Simulation summary

formula, space group, measured, functional, formation energy [eV per atom]
triclinic ZnCu2SiSe3S, No. 1, -, r2SCAN+rVV10, -0.53
trigonal Mg2Rb2Si2O7, No. 162, -, r2SCAN, -2.75
monoclinic SnHgCu2Se2S2, No. 5, -, r2SCAN, -0.36
monoclinic Zn4O9As2, No. 14, -, r2SCANh, -1.57
CsCl-type ZnZr, -, -, r2SCAN+rVV10, -0.32
cubic Laves phase V2Hf, -, -, PBEsol, 0.04
orthorhombic FeHoC2, No. 38, -, r2SCAN, -0.30
trigonal Sn3TiBa4Si12O36, No. 149, -, r2SCAN, -2.97
rhombohedral Bi2SrTe4, No. 166, -, PBEsol, -0.62
monoclinic ZnBa2O3, No. 15, -, r2SCAN, -2.46
Ca3Al2O6, I4/mmm, Ca3Al2O6 (Pa-3): formation enthalpy -857.5 kcal/mol (298 K), r2SCANh, -3.27
GaAsSe, Pnma, -, rev-vdW-DF2, -0.36
orthorhombic ZnCu4Pt3, No. 47, -, r2SCAN, -0.27
orthorhombic BeCd2Te3, No. 36, -, HSE06, -0.54
tetragonal Sn2Mg4Sr, No. 136, -, r2SCAN+rVV10, -0.39
rhombohedral AgNO3, No. 161, AgNO3 (Pbca): formation enthalpy -124 kJ/mol (298 K), r2SCAN, -0.30
orthorhombic Mg4TeSe3, No. 31, -, r2SCAN, -1.36
rhombohedral Th2RhBr2, No. 166, -, HSE06+D3, -1.38
monoclinic InAu6Cu5, No. 10, -, r2SCAN, -0.07
BiTaO4, Pnna, -, r2SCAN+rVV10, -2.48
orthorhombic LaGe, No. 63, -, r2SCAN, -0.93
rhombohedral Ta2Zr2C3, No. 166, -, r2SCAN, -0.87
rhombohedral MnCo3Na3O8, No. 166, -, r2SCAN+U, -1.63
monoclinic ZnGeAsP, No. 9, -, r2SCAN, -0.26